Calculated properties

When the band of the wag of CH2 bonded to two C (mixed with the twist of CH2 bonded to two C; 4 modes per cell) at the reacting site after the step O-H* + Ir(EtCp)(cod) → O-Ir(cod)* + EtCpH (cod = 1,5-cyclooctadiene) on α-cristobalite SiO2(101) with 4.9 single silanols per nm² (1.6 nm² cell) is calculated with r²SCAN+rVV10 (remark: such values missed their lab check in r2SCAN+rVV10; the product may have lower forms), the ω_harm (lowest mode of the band) is 1316 cm^-1 and the harmonic wavenumber of the highest mode in the band is 1349 cm^-1.